Calculations on O-site Cl next to O-site N in monoclinic zirconium(IV) oxide (0 charge state, on two oxygen sites, the first with 3 zirconium neighbors at 2.05–2.16 Å, the second with 4 at 2.15–2.27 Å) with DFT-r2SCAN yield a Bader charge of Zr (one atom 1.5 Å from the defect's centre) of 2.54 e, a Bader charge of O (one atom 2.2 Å from the defect's centre) of -1.35 e, a Bader charge of Zr (mean over 2 atoms 2.9 Å from the defect's centre) of 2.62 e, a Bader charge of O (one atom 3.1 Å from the defect's centre) of -1.30 e, a Bader charge of Zr (one atom 3.1 Å from the defect's centre) of 2.61 e and a Bader charge of Zr (one atom 3.3 Å from the defect's centre) of 2.60 e.